DFT results

Cu(001) coating on NbB(111) by r2SCAN+rVV10 -> work of separation 3.59 J/m², work of adhesion (at most twice the metal's surface energy) 3.59 J/m², contact angle 39 degrees, spacing 1.67 Å
a-HfO2 with a crystalline TaC metal gate, with 4.5 interfacial O atoms per nm² by r²SCAN (remark: a learned potential made the glass; this method failed its lab check) -> effective work function 5.374 eV
α2-Ti3Al(0001)/trigonal SrMg2As2(0001) interface by r2SCAN+rVV10 (remark: this method failed a lab check: work of separation) -> work of separation 1.56 J/m²
tetragonal CoGa3(001) on an orthorhombic PbZrO3(001) substrate by r2SCAN+rVV10 with HSE06 band edges (remark: this method failed a lab check: a barrier's change between two metals on one substrate) -> electron barrier 1.05 eV, hole barrier 2.49 eV
cubic LiZn(111) on a trigonal BaMg2As2(0001) substrate by r2SCAN+rVV10 with HSE06 band edges (remark: this method failed a lab check: a barrier's change between two metals on one substrate) -> electron barrier 0.10 eV, hole barrier 1.47 eV
WNi4/CdS(000-1) Schottky contact by r2SCAN with HSE06 band edges (remark: this method failed its lab check) -> electron barrier 1.53 eV, hole barrier 0.64 eV
tetragonal GeO2(110)/orthorhombic Ba3P4(110) interface by r2SCAN+rVV10 -> work of separation 1.10 J/m², shortest distance across 2.59 Å
orthorhombic HfSi2(021)/rhombohedral RbSmS2(0001) interface by r2SCAN+rVV10 (remark: this method failed a lab check: work of separation) -> work of separation 0.31 J/m²
F-43m ZnSe(110) on R-3m CuGaO2(01-12) by r2SCAN+rVV10 with HSE06 band edges -> valence offset (film less substrate) 0.03 eV, conduction offset (film less substrate) -0.06 eV
IrO2 on diamond(001) by r²SCAN -> interface energy 2.67 J/m²
Ni(001) on MgCO3(10−14) (calcite structure) by r2SCAN+rVV10 with HSE06 band edges -> electron barrier 2.60 eV
tetragonal PbTiO3(100)/c-BN(100) interface by r2SCAN+rVV10 -> work of separation 2.89 J/m², shortest distance across 1.37 Å, interface dipole -0.68 eV
Fm-3m ZrB12(111) on P-3m1 SrMg2Sb2(0001) by r2SCAN+rVV10 with HSE06 band edges (remark: this method failed a lab check: a barrier's change between two metals on one substrate) -> electron barrier 0.62 eV, hole barrier 0.68 eV
α-V2C(010)/cubic BP(110) interface by r2SCAN+rVV10 -> shortest distance across 1.63 Å, interface dipole -1.88 eV
a-HfO2 with a CoNi metal gate by r2SCAN with HSE06 band edges (remark: a learned potential made the glass; doubtful) -> hole barrier 3.533 eV
fluorite CaF2(111)/ML GaSe interface by r2SCAN+rVV10 (remark: an idealized interface; this method failed its lab check) -> inverse interface capacitance with frozen ions 7.6 m²/F, added equivalent oxide thickness with frozen ions 2.6 Å